Task: estimate the HSE result for Ge(Al)-Zr(Al) in aluminum nitride (AlN) (ground-state structure at each charge state q) (remark: not checked against measurements).
Answer: transition level above valence band (0/-1) 4.46 eV, pressure coefficient of the transition level's height above the valence band (0/-1) 7 meV/GPa and pressure coefficient of the transition level's depth below the conduction band (0/-1) 36 meV/GPa

Q: What does r2SCAN+rVV10//rev-vdW-DF2 give for the reaction Co(acac)3* → Co(acac)2* + acac* on Si-terminated CoSi2(111) precovered with 4.0 Si per nm² (1.49 nm² cell, acac: acetylacetonate) (remark: the same calculation in rev-vdW-DF2 missed its lab check on clean surfaces' barriers; the surface itself rearranges; DFT didn't follow the whole path)?
A: The reverse activation barrier from the separately adsorbed products is 1.73 eV.

Task: estimate the HSE06 ΔSCF on r2SCAN+rVV10 geometries result for a Cl atom (bonded to Al of the surface) of intact adsorbed SnCl4 on clean α-Al2O3(0001) (0.73 nm⁻² coverage) (remark: not checked against measurements; partly dissociated, with a bond stretched by over 18%; at best metastable, as a reacted form is lower).
Answer: core-level Cl 2p3/2 binding-energy shift (relative to Cl bonded to Sn in gaseous SnCl4) -2.48 eV

Q: What does rev-vdW-DF2 on r2SCAN+rVV10 geometries give for one Ne atom in amorphous MgSiO3 (at one cell's lowest site, centred 2.51 Å from the nearest atom of the undisturbed glass, closest contact Ne to Mg 2.49 Å) (remark: not checked against measurements; a learned potential made the glass; bonds of the glass change)?
A: The solution energy (from the free gas, negative if bound) is 0.07 eV.